DFT results

Compound; Space group; Method; Result
Ca4CeN4; C2/m; r2SCAN; "mean Bader basin volume (Ca) 14.9 Å³; mean Bader basin volume (Ce) 17.1 Å³; mean Bader basin volume (N) 20.9 Å³"
In2La5Se2; Cmce; r2SCAN+rVV10; "plasma frequency 1.87 eV; rms Fermi velocity 2.20 ×10⁵ m/s; resistivity times mean free path 33.8 ×10⁻¹⁶ Ω m²; lowest plasma frequency 1.76 eV; highest plasma frequency 2.01 eV; resistivity times mean free path along best axis 29.9 ×10⁻¹⁶ Ω m²"
Sc5CSe5; C2/m; r2SCAN; "reflectance (450 nm) 34 %; reflectance (550 nm) 32 %; reflectance (633 nm) 30 %; reflectance (650 nm) 29 %"
HgAg2SiSeS3; Cm; r2SCAN + SOC; "valence spin splitting 25 meV; conduction spin splitting 2 meV; conduction spin splitting coefficient α 0.19 eV Å"
PdRuNb14; Cmmm; r2SCAN; "reflectance (450 nm) 58 %; reflectance (550 nm) 64 %; reflectance (633 nm) 67 %; reflectance (650 nm) 67 %"
Be3YAs3; R-3; r2SCAN; "mean Bader basin volume (Y) 15.1 Å³; mean Bader basin volume (Be) 2.7 Å³; mean Bader basin volume (As) 34.1 Å³"
CeAsO3; P21/m; r2SCAN+U; "energy above hull 21 meV/atom; density 6.30 g/cm³"
AlSeO4F; C2/c; r2SCAN; "electron mass (along b) 0.52 m_e; electron mass (at 7° from the normal to the bc plane) 0.61 m_e; electron mass (at 7° from c) 0.67 m_e"
AlGa2Sr2; C2/m; r2SCAN; "unscreened plasma energy of free electrons 2.67 eV; least unscreened plasma energy over polarisations 1.70 eV; lowest plasmon 11.26 eV; plasmonic quality −ε1/ε2 at 633 nm 0.13; sunlight absorbed by an opaque piece 49 %; daylight through a 10 nm film 36 %"
orthorhombic Na2FePO4F; -; r2SCAN+U; "mean Bader charge (Na) 0.89 e; mean Bader charge (Fe) 1.53 e; mean Bader charge (P) 3.87 e; mean Bader charge (O) -1.59 e; mean Bader charge (F) -0.84 e"
Ga7Mg12Sr2; P-3; r2SCAN; volume 22.5 Å³/atom
Rb2Au2Se3; C2/c; r2SCAN+rVV10; "nearest neighbours (Au–Se) 2.42 Å; nearest neighbours (Rb–Se) 3.47 Å"
Al2Ga4Y3; C2/m; r2SCAN; "plasma frequency 4.16 eV; rms Fermi velocity 6.26 ×10⁵ m/s; resistivity times mean free path 18.6 ×10⁻¹⁶ Ω m²; lowest plasma frequency 3.53 eV; highest plasma frequency 4.51 eV; resistivity times mean free path along best axis 16.8 ×10⁻¹⁶ Ω m²"
Ga2RhNi; P4/mmm; r2SCAN; "nearest neighbours (Ni–Ga) 2.51 Å; nearest neighbours (Rh–Ga) 2.60 Å"
Sn5Ni3La2; Ibam; r2SCAN; "electrons per atom (filled shells, La 5d) 2.3; band centre from the Fermi level (filled shells, La 5d) -2.61 eV; electrons per atom (filled shells, La 4f) 0.2; band centre from the Fermi level (filled shells, La 4f) -1.72 eV; electrons per atom (filled shells, Ni 3d) 8.9; band centre from the Fermi level (filled shells, Ni 3d) -1.96 eV"
SrCaZn10; Pmmm; r2SCAN; "elastic constant (C44) 31.3 GPa; elastic constant (C55) 48.3 GPa; elastic constant (C66) 50.3 GPa"
Al2Ag7Ca3; R-3m; r2SCAN; resistivity times mean free path along worst axis 20.6 ×10⁻¹⁶ Ω m²
ordered Ba0.5Ca0.5MgSi; P-3m1; r2SCAN; "absorption of a small sphere in water (400 to 700 nm) 12 μm²/μm³; absorption of a small sphere in water (700 to 1350 nm) 2.6 μm²/μm³"
MoY2SiO8; I-4; r2SCAN; electron effective mass 3.40 m_e
SnPuCsF6; P1; r2SCAN; "sizes of spin moments (with spin-orbit coupling, Pu) 4.18 μB; net spin moment (with spin-orbit coupling) 4.86 μB per formula unit"
Sc5HfPt6; Immm; r2SCAN; "wavelength (dip in reflectance) 450 nm; reflectance (dip in reflectance) 13 %"
IrMnCaP2; I-4m2; r2SCAN; "plasma frequency 2.38 eV; rms Fermi velocity 3.41 ×10⁵ m/s; resistivity times mean free path 32.8 ×10⁻¹⁶ Ω m²; lowest plasma frequency 2.09 eV; highest plasma frequency 2.51 eV; resistivity times mean free path along best axis 31.4 ×10⁻¹⁶ Ω m²"
Sn4AgNi2; R-3m; r2SCAN; "elastic constant (C11) 147 GPa; elastic constant (C12) 62.5 GPa; elastic constant (C13) 62.6 GPa; elastic constant (C33) 146 GPa; elastic constant (C44) 44.9 GPa; elastic constant (C14) -9.9 GPa"
ZnMg2La3; Cmmm; r2SCAN; "unscreened plasma energy of free electrons 3.21 eV; least unscreened plasma energy over polarisations 3.02 eV; lowest plasmon 10.89 eV; plasmonic quality −ε1/ε2 at 633 nm 0.35; sunlight absorbed by an opaque piece 38 %; daylight through a 10 nm film 24 %"